Calculated properties

When CH3CNCH3 on Ni/Si-terminated NiSi(111) is calculated with rev-vdW-DF2, the shortest C–Si bond length between adsorbate and surface is 1.91 Å, the shortest N–Si bond length between adsorbate and surface is 1.84 Å, the C–C bond distance in the adsorbate is 1.50 Å and the longest C–N bond in the adsorbed species is 1.47 Å.